1. layered perovskite Sr2MoO4 (space group I4/mmm): DFT (r2SCAN) mean density of states in a window of roughly ±0.4 eV centred on E$_F$ 0.355 states/eV per atom
2. MgCu$_2$SiSe$_4$ (space group I$\bar{4}$2m), silicon-site tin ($\mathrm{Sn_{Si}}$), 1 of 4 replaced: RS-DDH calculated largest spacing between adjacent energy levels near the Fermi level 1.465 eV, calculated energy separation between the highest filled and lowest empty states 1.465 eV
3. Ru$_5$Ir (space group P$\bar{6}$2m), neutral missing ruthenium atom ($\mathrm{v_{Ru}}$) (next to 2 Ir and 10 Ru), 36-atom host supercell: SCAN+rVV10 mean density of states in a window of roughly ±0.4 eV centred on E$_F$ 0.816 states/eV per atom
4. Fe$_3$Pd$_{13}$ (space group Amm2), neutral missing palladium atom ($\mathrm{v_{Pd}}$) (site 5 of 7), 32-atom host supercell: hybrid DFT (HSE06) mean density of states in a window of roughly ±0.4 eV centred on E$_F$ 0.401 states/eV per atom, spin polarisation in the vicinity of the Fermi level -50.15 %, total magnetic moment per cell 28.78 μ_B, maximum site-projected spin moment 3.833 μ_B
5. cubic PdSe$_2$, palladium-site beryllium ($\mathrm{Be_{Pd}}$), 1 of 16 replaced: DFT (r2SCAN) mean density of states in a window of roughly ±0.4 eV centred on E$_F$ 0.542 states/eV per atom
6. Pd$_3$Ni$_7$ (space group P$\bar{6}$m2), nickel-site zinc ($\mathrm{Zn_{Ni}}$) (site 4 of 4), dopant: Zn, 3.57%: DFT (PBEsol) lattice parameter a 2.583 Å, lattice parameter c 20.64 Å, ⟨d⟩ from the doped site to its 12 NNs 2.564 Å, change in cell volume per atom 0.438 %
7. BaY$_2$Ag$_3$ (space group P4/mmm): PET-OMat-S (machine-learned potential) K$_0$ 45 GPa
8. HgZn6S5Se2 (space group Cm): mTASK calculated largest spacing between adjacent energy levels near the Fermi level 1.596 eV, calculated energy separation between the highest filled and lowest empty states 1.596 eV
9. (100)-oriented MnPd$_4$Cu$_4$ surface (space group I4/mmm), 7.9 Å thick film: DFT (PBEsol) magnetic moment per atom 0.48 μB/atom
10. (101)-oriented CaLaCo$_4$Ge$_4$ surface (space group P4/mmm), 14.8 Å thick film: r2SCAN+rVV10 workfunction 4.47 eV
11. Ru$_2$Si, film with its surfaces parallel to the (010) planes, thickness ≈ 8 Å, Co substituted for the outermost Ru: hybrid DFT (HSE06) calculated E$_{gap}$ 0.00 eV
12. TaWMo$_5$ (space group I4mm), neutral molybdenum antisite on the tantalum site ($\mathrm{Mo_{Ta}}$), 35-atom simulation cell, with respect to the elemental phases: hybrid DFT (HSE06) (remark: doubtful: it includes the strain energy of another functional's geometry) E$_{form}$ 0.79 eV
13. MnAl6 (space group Cmcm), Sb substituting for Al (site 1 of 3), 1 in 24: DFT (r2SCAN) substitution energy 1.10 eV
14. Ni2Ge3O8 (space group C2/m), (110) surface, 14.6 Å film: hybrid DFT (HSE06) maximum site-projected spin moment 1.743 μ_B
15. CuNiP (space group F$\bar{4}$3m), nickel-site zinc ($\mathrm{Zn_{Ni}}$), 1 of 8 replaced: mBEEF mean density of states in a window of roughly ±0.4 eV centred on E$_F$ 0.546 states/eV per atom
16. CdHg$_4$Te$_5$ (space group I$\bar{4}$): rVV10 calculated energy separation between the highest filled and lowest empty states 0.000 eV
17. YScAu2Ga2 (space group P-3m1), (11-20) surface, 4.4 Å film: HISS workfunction 4.04 eV
18. (11$\bar{2}$0)-oriented NaGeP surface (space group P6$_3$mc), 7.2 Å thick film: hybrid DFT (HSE06) EA 2.90 eV
19. hexagonal Cu$_3$P, phosphorus-site tin ($\mathrm{Sn_{P}}$), 1 of 6 replaced: optB88-vdW mean density of states in a window of roughly ±0.4 eV centred on E$_F$ 0.185 states/eV per atom
20. FeCoPt (space group Cmcm): GAM magnetic moment per atom 1.72 μB/atom
21. VRh (space group P4/mmm): hybrid DFT (HSE06) mean density of states in a window of roughly ±0.4 eV centred on E$_F$ 0.802 states/eV per atom
22. (110)-oriented Ti$_5$Mo surface (space group P$\bar{1}$), 5.3 Å thick film: hybrid DFT (HSE06) workfunction 3.83 eV
23. TiSiSb (space group P4/nmm), (100) surface, 9.0 Å film: r2SCAN+D3(BJ)-ATM γ$_{surf}$ 1.70 J/m²
24. (010)-oriented InGaB$_2$As$_4$ surface (space group P1), 3.7 Å thick film: BEEF-vdW ionization potential (IP) 5.39 eV